compound  symmetry  theory  enthalpy of mixing ΔH_mix from the Fd-3m end members Ge3N4 and Si3N4 [meV/atom]
Si5GeN8  No. 166  PET-MAD-S 1.6 (machine-learned potential)  28.89